Formula, Symmetry, System, Functional, Remark, Result
B1 HRb, -, "(110) surface plane, t_film = 10.5 Å", DFT (PBEsol), -, ionization potential 3.14 eV
SSe3SnZr, P3m1, "Sb at the Sn position (SbSn), 1/4 substitution", DFT (LDA), doubtful: it includes the strain energy of another functional's geometry, substitution energy 0.61 eV